Simulation summary

| crystal | symmetry | case | method | remark | result | measured |
|---|---|---|---|---|---|---|
| wurtz-stannite copper zinc silicon sulfide | - | uniaxial strain ∥ [010]: +3% | r2SCAN | - | calculated band gap Eg 1.84 eV | unstrained Cu2ZnSiS4 (wurtz-stannite, Pmn21): band gap 3.1 eV (indirect, E parallel to c, extrapolated to 0 K) |
| triclinic Mg1 Mn2 Nb1 O6 | P1 | - | r2SCAN | - | formation energy -2.54 eV/atom | - |
| Ti2TaMo5 | P42/mmc | - | PBEsol | - | DOS within ~0.4 eV of EF 1.017 states/eV per atom; ΔE relative to the I4/mmm configuration 1.417 meV per atom | - |
| hexagonal B2 Ho1 Ni3 | P6/mmm | - | MACE-MPA-0 (machine-learned potential) | not the ground state; without LO-TO splitting | highest-frequency Γ mode without LO–TO splitting 559 cm^-1 | - |
| orthorhombic palladium disulfide (PdS2) | Pnnm | - | LDA | - | DOS within ~0.2 eV of EF 0.528 states/eV per atom | - |
| tetragonal Cu2 Ir1 Mo4 Rh1 | P4/mmm | (001)-plane biaxial strain: -3% | PBEsol | - | atomic volume 13.5 Å³/atom | - |
| trigonal S4 Se6 Sn4 Ti1 | P3m1 | - | r2SCAN+D3(BJ) | doubtful | average electron effective mass 0.93 m_e | - |
| orthorhombic Ca1 Pb2 Se1 Te2 | Immm | - | AK13 | - | direction-averaged optical dielectric constant 11.15; zero-frequency electronic refractive index (directional average) 3.339 | - |
| orthorhombic P2 Pd1 Si1 | Ima2 | constrained to the NiSiP2 lattice | r2SCAN | - | mean nearest-neighbor separation 2.192 Å; average of the 4 shortest interatomic distances from the Pd site 2.284 Å | - |
| tetragonal Au1 La3 N3 | P4/mmm | - | HSE06 | - | atomic volume 18.3 Å³/atom | - |
| trigonal Cl6 In1 Pb1 Sc1 | P312 | - | WC | - | atomic volume 29.5 Å³/atom | - |
| orthorhombic Mo1 Pd1 Pt1 | Cmmm | - | r2SCAN+SOC | - | calculated band gap Eg 0.00 eV | - |
| rhombohedral Li1 O6 Ti2 Y1 | R3 | uniaxial strain ∥ [11-20]: -0.5% | PBEsol | doubtful | average electron effective mass 2.19 m_e | - |
| Bi2RuTiO6 | R-3m | at 3 GPa | r2SCAN | - | volume change -2.386 % | - |
| tetragonal As4 Br2 O6 Sr1 | I4/mmm | - | LDA | doubtful: it includes the strain energy of another functional's geometry | formation energy -1.40 eV/atom | - |
| orthorhombic Bi1 Ca2 Cd1 P1 | Cmc2_1 | uniaxial strain ∥ [100]: -2.25% | GW (G0W0 from r2SCAN) | - | calculated lowest direct band-gap energy E_dir 0.858 eV | - |
| trigonal Al6 Ca1 Eu2 Ge6 | P-31m | (0001)-plane biaxial strain: -1.5% | r2SCAN | - | magnetic moment per atom 0.92 μ_B/atom | - |
| tetragonal Ba1 Cu2 S2 | I4/mmm | uniaxial strain ∥ [110]: +0.75% | PBEsol | - | lowest zone-center optical phonon frequency (negative if imaginary) 72.34 cm^-1 | - |
| Y5NiS4 | I4/m | - | vdW-DF3-opt2 | - | calculated band gap Eg 0.00 eV | - |
| R-phase NiTi | P-3 | under +3.38% shear between [0001] and [1-100] | HISS | - | calculated band gap Eg 0.00 eV | unstrained NiTi (austenite, Pm-3m): band gap 0 eV (metallic, no gap) |
| tetragonal Ag4 Bi3 Cd4 Sb1 | I4mm | - | PET-OMAD-S (machine-learned potential) | - | formation energy 0.03 eV/atom | - |
| tetragonal O4 U1 Y1 | P4/mmm | - | r2SCAN | - | magnetic moment per atom 0.17 μ_B/atom | - |
| ScNi6Bi | P4/mmm | - | AM05 | - | DOS within ~0.2 eV of EF 0.579 states/eV per atom | - |
| tetragonal S1 Se3 Sn5 Te1 | I4mm | under 1.5 GPa pressure | GAM | - | atomic volume 30.7 Å³/atom | - |